Calculated properties

Crystal; Symmetry; Case; Method; Remark; Result
rhombohedral B7P2Bi3Sb2; #160; P = 5 GPa; r2SCAN meta-GGA; -; atomic volume 17 Å^3/atom
tetragonal MoRu2Cu; #123; -; PET-OMat-S (machine-learned potential); -; "polycrystalline shear modulus in the Voigt-Reuss-Hill approximation 58.91 GPa; Young's modulus (Voigt–Reuss–Hill average) 163.4 GPa; isotropic Poisson ratio (VRH) 0.387"
orthorhombic ReTiB2; #38; -; SOGGA11; -; "DOS near EF (about ±0.2 eV) 0.453 states/eV per atom; mean Fermi speed 4.391 10⁵ m/s"
rhombohedral Sc2In2S; #166; -0.5% uniaxial deformation along [11-20]; HSE06 hybrid DFT; -; "DOS near EF (about ±0.2 eV) 0.489 states/eV per atom; strain-induced change in total energy 0.165 meV atom⁻¹; uniaxial stress σ (positive in tension) -0.426 GPa"
monoclinic ZnCd3Hg2Se4Te2; #8; -; MACE-MPA-0 (machine-learned potential); -; "vt (polycrystal) 1.535 km s⁻¹; ΘD (elastic) 162.8 K"
Sc2ZnO4; R3m; -; r2SCAN meta-GGA; -; electron effective mass 0.80 m_e
In2ZnSnN4; Pm; -; DFT (PBEsol); -; "density 6.732 g/cm³; average distance from each atom to its closest neighbor 2.068 Å; cell parameter a 5.603 Å; unit cell dimension b 3.455 Å; cell length c 5.987 Å; angle β between the conventional lattice vectors a and c 90.08 degrees"
β-Mg2V2O7; -; uniaxially strained by +1.6% along [100], zero transverse strain; DFT (PBEsol); -; "strain-induced change in total energy 1.506 meV atom⁻¹; uniaxial stress σ (positive in tension) 2.479 GPa"
monoclinic Ba3SrH6Br2; #8; -; DFT (PBEsol); -; "longitudinal acoustic velocity (polycrystalline average) 3.590 km s⁻¹; vt (polycrystal) 2.019 km s⁻¹; ΘD (elastic) 246.8 K"
Ti4InC2As; P-6m2; -; PET-OMAD-S (machine-learned potential); -; atomic volume 14 Å^3/atom
triclinic Cs2RbBi3Te2SSe3; #1; -; r²SCAN+D3(BJ)-ATM; -; electron effective mass 0.20 m_e
rhombohedral Al7P2Bi3Sb2; #160; -; r2SCAN meta-GGA; -; "density 4.782 g/cm³; average distance from each atom to its closest neighbor 2.566 Å; cell parameter a 4.279 Å; cell length c 73.68 Å; average distance from the Bi site to its 4 nearest neighbors 2.693 Å"
Ra2SrHf2O7; I4/mmm; on the lattice of Ba2SrHf2O7; DFT (PBEsol); -; calculated minimum vertical band gap 3.637 eV
cubic RhSbSe; #198; P = 10 GPa; r2SCAN meta-GGA; without LO-TO splitting; highest Γ-point phonon frequency 272 cm^-1
trigonal CMo2; #164; under biaxial strain of +1.5% in the (10-10) plane; r2SCAN meta-GGA; without LO-TO splitting; highest Γ-point phonon frequency 602 cm^-1
tetragonal ordered TiTa2.5Nb0.5; #139; -; optB88-vdW; -; DOS near EF (about ±0.2 eV) 1.682 states/eV per atom
cubic TiNbVW; #216; (001) in-plane biaxial strain of +1.5%, no out-of-plane cell relaxation; DFT (PBEsol); -; lowest q = 0 optical phonon frequency ν_opt (minus sign if imaginary) 154.1 cm^-1
BaYCuSe3; Cmcm; -; DFT (PBEsol); -; lowest q = 0 optical phonon frequency ν_opt (minus sign if imaginary) 47.45 cm^-1
trigonal MgZn2O3; #156; under biaxial strain of +1% in the (0001) plane; DFT-LDA; -; "strain-induced change in total energy 1.928 meV atom⁻¹; mean in-plane stress σ∥ (positive = tensile) 2.714 GPa"
rhombohedral BiAlF6; #148; -; SevenNet-l3i5 (machine-learned potential); -; heat of formation -3.0 eV atom⁻¹
tetragonal Sr4As2O; #107; -; DFT (PBEsol); without LO-TO splitting; highest Γ-point phonon frequency 353 cm^-1
hexagonal BaPdO3; #186; -; LAK; doubtful; harmonic mean of the directional hole effective masses 3.277 m_e
orthorhombic CrMo2Ir6Zn3; #65; -; r2SCAN meta-GGA; -; heat of formation -0.3 eV atom⁻¹
monoclinic HfSiP2; #6; -; DFT (PBEsol); -; "DOS near EF (about ±0.2 eV) 0.030 states/eV per atom; polycrystalline shear modulus in the Voigt-Reuss-Hill approximation 92.37 GPa; Young's modulus (Voigt–Reuss–Hill average) 224.2 GPa; isotropic Poisson ratio (VRH) 0.213; longitudinal acoustic velocity (polycrystalline average) 6.049 km s⁻¹; vt (polycrystal) 3.651 km s⁻¹"
YNiGa2; R-3m; -; r2SCAN meta-GGA; -; calculated electronic band gap 0.0 eV
rhombohedral Be2CdZn2S5; #160; P = 12 GPa; r2SCAN meta-GGA; -; "cell parameter a 3.546 Å; cell length c 45.14 Å; density 4.271 g/cm³; average distance from each atom to its closest neighbor 2.136 Å; minimum distance from Be to its nearest neighbors 2.007 Å; distance from Be to its farthest first-shell neighbor 2.129 Å"
orthorhombic Ca2Pd4SiGeSb2; #38; -; r2SCAN meta-GGA; -; lowest q = 0 optical phonon frequency ν_opt (minus sign if imaginary) 45.65 cm^-1
trigonal Ga3NPSb; #156; P = 6 GPa; r2SCAN meta-GGA; without LO-TO splitting; highest Γ-point phonon frequency 605 cm^-1
rhombohedral AlRhF6; #148; -; r2SCAN meta-GGA; -; atomic volume 11 Å^3/atom
Ag2In; Pmmn; -; r²SCAN+rVV10; -; calculated electronic band gap 0.0 eV
rhombohedral HgAlPSe; #160; -; HSE06 hybrid DFT; -; calculated electronic band gap 1.4 eV
trigonal NiAu3In2; #164; -; DFT (PBEsol); -; lowest q = 0 optical phonon frequency ν_opt (minus sign if imaginary) 19.39 cm^-1